## clean Cu(111) surface, reaction [C4H9S]* + Ru(dmpd)2 → dmpd* + [C4H9S]Ru(dmpd) (Ru(dmpd)2 = bis(2,4-dimethylpentadienyl)ruthenium) at a full inhibitor layer of butanethiol (bound by BuSH → C4H9S* + ½ H2; 6.1 per nm²), less one molecule per cell,, in-plane cell area 1.48 nm²
r2SCAN+rVV10 results
remark: not checked against measurements; an inhibitor lifts off the surface, over an unknown barrier; from a constrained structure, not a true saddle
transition-state energy (relative to the separated reactants): 4.28 eV
activation barrier (from the adsorbed state): 4.91 eV

## clean Ru(0001) surface, reaction SiH(NMe2)3 → Si(NMe2)3* + H* (SiH(NMe2)3 = tris(dimethylamino)silane) at a full inhibitor layer of butanethiol (bound by BuSH → C4H9S* + ½ H2; 5.7 per nm²), in-plane cell area 1.57 nm²
optB88-vdW//r2SCAN+rVV10 results
remark: not checked against measurements; from a constrained structure, not a true saddle; the inhibitors move aside, over an unknown barrier
transition-state energy (relative to the separated reactants): 5.38 eV
activation barrier (from the adsorbed state): 6.10 eV

## amorphous HfO2 with 6.7 OH per nm², reaction O-[C4H12NSi]* + Hf(NEtMe)4 → O-Hf(NEtMe)3* + [C4H12NSi]NEtMe (Hf(NEtMe)4 = tetrakis(ethylmethylamido)hafnium) at a full inhibitor layer of bis(dimethylamino)dimethylsilane (bound by SiMe2(NMe2)2 + H* → SiC4H12N* + C2H7N; 1.7 per nm²), 1.19 nm² cell
r2SCAN+rVV10 results
remark: not checked against measurements; a higher saddle may lie on the way; from a constrained structure, not a true saddle; one patch of a glass that a learned potential made; other bonds change too; the true top may be higher
transition-state energy (relative to the separated reactants): 0.89 eV

## wurtzite-phase ZnO(0001) hydroxylated to a coverage of 5.6 bridge-bonded OH per nm², reaction O-H* + HfCl4 → O-HfCl3* + HCl at a full inhibitor layer of (dimethylamino)trimethylsilane (bound by SiMe3(NMe2) + H* → SiC3H9* + C2H7N; 2.8 per nm²), in-plane cell area 1.44 nm²
ωB97M-V//r2SCAN+rVV10 results
remark: not checked against measurements; a surface atom is drawn up, over an unknown barrier; from a constrained structure, not a true saddle; other bonds change too; the polar slab has an unscreened field; the top may be a constrained point on the way into the layer
transition-state energy (relative to the separated reactants): 0.08 eV
shift of the transition-state energy by the inhibitor (inhibited less uninhibited surface, each at its best site): 2.98 eV

## methylated amorphous SiO2 (a model of SiOCH), with 2.8 Si-CH3 and 1.4 OH per nm², carrying the product of O-H* + Mo(NMe2)4 → O-Mo(NMe2)3* + HNMe2, reaction Mo(NMe2)3* + H2 → MoH(NMe2)2* + HNMe2, in-plane cell area 1.45 nm²
ωB97M-V//r2SCAN+rVV10 results
remark: not checked against measurements; one patch of a glass that a learned potential made; the reference surface isn't in its lowest form; the reference surface relaxed to a lower form; the slab may have a lower form
transition-state energy (relative to the separated reactants): 0.97 eV

## clean Co(0001) surface, reaction Ru(EtCp)(dmpd) → Ru(EtCp)* + dmpd* (Ru(EtCp)(dmpd) = (2,4-dimethylpentadienyl)(ethylcyclopentadienyl)ruthenium), in-plane cell area 0.84 nm²
rev-vdW-DF2//r2SCAN+rVV10 results
remark: r2SCAN+rVV10 missed its lab check on barriers; crowded by its periodic images
transition-state energy (relative to the separated reactants): -0.42 eV

## bare TiN(100) slab, reaction Ru(EtCp)(NC4H4) → Ru(EtCp)* + NC4H4* (Ru(EtCp)(NC4H4) = (ethylcyclopentadienyl)(pyrrolyl)ruthenium) at a full inhibitor layer of butanethiol (bound by BuSH → C4H9S* + ½ H2; 5.6 per nm²), less one molecule per cell,, in-plane cell area 1.78 nm²
optB88-vdW//r2SCAN+rVV10 results
remark: not checked against measurements; from a constrained structure, not a true saddle; the reference layer relaxed to a lower form
transition-state energy (relative to the separated reactants): 3.77 eV
activation barrier (from the adsorbed state): 4.50 eV
shift of the transition-state energy by the inhibitor (inhibited less uninhibited surface, each at its best site): 4.37 eV

## bare W(110), reaction Hf(NMe2)4 → Hf(NMe2)3* + NMe2* (Hf(NMe2)4 = tetrakis(dimethylamido)hafnium) at a full inhibitor layer of chlorotrimethylsilane (bound by SiMe3Cl → SiC3H9* + Cl*; 2.0 per nm²), 1.48 nm² cell
optB88-vdW//r2SCAN+rVV10 results
remark: not checked against measurements; from a constrained structure, not a true saddle; the inhibitors move aside, over an unknown barrier; the top may be a constrained point on the way into the layer
transition-state energy (relative to the separated reactants): 0.03 eV

## bare tetragonal W2N(001) (β-Mo2N structure type), reaction MoO2Cl2 → MoO2Cl* + Cl* at a full inhibitor layer of (dimethylamino)trimethylsilane (bound by SiMe3(NMe2) → SiC5H14N* + ½ H2; 2.0 per nm²), in-plane cell area 1.46 nm²
rev-vdW-DF2//r2SCAN+rVV10 results
remark: not checked against measurements; from a constrained structure, not a true saddle; its electronic state is in doubt; the slab has a lower form
transition-state energy (relative to the separated reactants): -4.27 eV
activation barrier (from the adsorbed state): 1.13 eV
shift of the transition-state energy by the inhibitor (inhibited less uninhibited surface, each at its best site): 1.32 eV

## amorphous Si2N2O (1.7 NH2/nm², 3.4 OH/nm², 3.4 NH/nm²), reaction N-H* + Ru(EtCp)2 → N-Ru(EtCp)* + EtCpH (Ru(EtCp)2 = bis(ethylcyclopentadienyl)ruthenium) at a full inhibitor layer of (dimethylamino)trimethylsilane (bound by SiMe3(NMe2) + H* → SiC3H9* + C2H7N; 2.5 per nm²), in-plane cell area 1.18 nm²
optB88-vdW//r2SCAN+rVV10 results
remark: not checked against measurements; a higher saddle may lie on the way; from a constrained structure, not a true saddle; its edge-sharing tetrahedra may be unusually reactive; one patch of a glass that a learned potential made; the slab has a lower form
transition-state energy (relative to the separated reactants): 2.64 eV
activation barrier (from the adsorbed state): 3.52 eV
shift of the transition-state energy by the inhibitor (inhibited less uninhibited surface, each at its best site): 1.67 eV

## 4H-SiC(0001) surface with each outermost Si atom capped by a single H, reaction Si-H* + MoF6 → Si-MoF5* + HF, in-plane cell area 0.98 nm²
optB88-vdW//r2SCAN+rVV10 results
remark: r2SCAN+rVV10 missed its lab check on barriers; its electronic state is in doubt; on the hexagonally stacked one of this polytype's two terraces
transition-state energy (relative to the separated reactants): 2.22 eV

## bare CoSi2(111) with the surface stacking sequence Si/Co/Si, reaction Hf(NMe2)4 → Hf(NMe2)3* + NMe2* (Hf(NMe2)4 = tetrakis(dimethylamido)hafnium) at a full inhibitor layer of aniline (bound by aniline → C6H6N* + H*; 3.6 per nm²), in-plane cell area 1.10 nm²
r2SCAN+rVV10 results
remark: not checked against measurements; a surface atom is drawn up, over an unknown barrier; from a constrained structure, not a true saddle
transition-state energy (relative to the separated reactants): 2.60 eV
activation barrier (from the adsorbed state): 3.36 eV
shift of the transition-state energy by the inhibitor (inhibited less uninhibited surface, each at its best site): 5.91 eV